First-principles data

In2Se2S (space group C2/m)
functional: r²SCAN and r²SCAN+rVV10
total (electronic + ionic) dielectric constant: 12